Computed values

When a Ga atom (bonded to 4 O; 2.37 Å from the defect) at interstitial H (charge +1; as a hydroxyl; nearest metals Ga at 2.3 Å, Ga at 2.4 Å, In at 2.6 Å, Ga at 3.0 Å and Ga at 3.0 Å) in a-InGaZnO4 (cooling rate 3 K/ps) is calculated with LAK on r²SCAN geometries (remark: such values missed their lab check; a learned potential made the glass), the quadrupole interaction constant C_Q of the ⁷¹Ga nucleus is -28.9 MHz.